Computed values

Calculations on a surface Al atom (bonded to 5 O, and to N of the adsorbate; 1.8 Å below the adsorbate-free surface's top heavy atom) beside intact adsorbed SiH3(NEt2) on OH-terminated amorphous Al2O3 (7.2 OH nm⁻²) (surface coverage 0.90 nm⁻²) with r2SCAN on r2SCAN+rVV10 geometries (remark: one small patch, and a learned potential made the glass; the surface is metastable, as it has a lower form) yield a ground-state q_Bader(Al) of 2.51 e and a final-state partial charge on Al from Bader analysis, including the charge of the core hole of 2.89 e.